Simulation summary

Calculations on the orthorhombic TaNbWSi6 (100) surface [Fmm2] (4.6 Å slab) with HSE03 yield an electron work function of 4.33 eV.
With HSE06, we obtain for the (100) surface of Pd8GaTe2 [P-1] (8.1 Å film) (remark: doubtful: the cells may differ in a second way, such as a distortion that only some of them made, so their differences needn't come from the stated change) an electron work function of 4.86 eV.
Calculations on the cubic ScAu2Zn (110) surface [Fm-3m] (4.6 Å slab) with r2SCAN+D3(BJ)-ATM yield an electron work function of 4.15 eV.
Calculations on the monoclinic ScAu8Ga2 (001) surface [C2/m] (6.5 Å slab) with GGA-PBEsol yield an electron work function of 4.53 eV.
Calculations on the (11-20) surface of AlB2 [P6/mmm] (9.0 Å film) with HSE06 yield an electron work function of 4.90 eV.
Calculations on the rhombohedral SrIrZn2 (11-20) surface [R-3m] (10.7 Å slab) with r²SCAN yield an electron work function of 3.53 eV.
Calculations on the hexagonal Ti2TaCu6 (11-20) surface [P6/mmm] (10.9 Å slab) with HISS yield an electron work function of 4.87 eV.
Calculations on the (110) surface of Pd2InGa [P4/mmm] (4.3 Å film) with GGA-PBEsol yield an electron work function of 4.65 eV.
Calculations on the orthorhombic KSr2RuO5 (010) surface [Immm] (9.1 Å slab) with GGA-PBEsol (remark: not the ground state; doubtful) yield an electron work function of 4.09 eV.
Calculations on a (001)-oriented film of Sc5Bi4Se (≈15-Å-thick layer, indices in the ordered crystal's lattice basis) with r²SCAN yield an electron work function of 3.93 eV.
Calculations on a (110)-oriented film of SrMgLaIn (thickness ≈ 14 Å, Pb substituted for the outermost In) with vdW-DF2 yield an electron work function of 3.57 eV.
Calculations on the orthorhombic V5Cu (010) surface [Cmmm] (12.0 Å slab) with r²SCAN yield an electron work function of 4.78 eV.
With N12, we obtain for the (100) surface of NiSn4 [P4/nbm] (12.5 Å film) an electron work function of 3.80 eV.
Calculations on the rhombohedral Fe2PtNi (11-20) surface [R-3m] (3.9 Å slab) with r²SCAN yield an electron work function of 4.58 eV.
With HSE06, we obtain for the monoclinic In6Ga2Bi (110) surface [C2/m] (8.5 Å slab) an electron work function of 3.73 eV.
With r²SCAN, we obtain for the rhombohedral HfZrTi2N4 (11-20) surface [R-3m] (6.2 Å slab) an electron work function of 2.99 eV.